First-principles data

ZnWN<sub>2</sub> in P6<sub>3</sub>/mmc, (11-20) surface, 4.3 Å film; HSE06; theoretical minimum direct energy gap 0.725 eV
BaZnO2 in Pna21; PBEsol; theoretical minimum direct energy gap 2.310 eV
Sn<sub>4</sub>PtS<sub>8</sub>Se<sub>2</sub> in Cm, ultrathin sheet, 1 layer; HSE06+D3(BJ); theoretical minimum direct energy gap 2.068 eV
Re₂SSeTe₂ in #2; HSE06+D3(BJ); theoretical minimum direct energy gap 1.372 eV; direction-averaged hole mass m<sub>h</sub> (harmonic mean) 0.534 m_0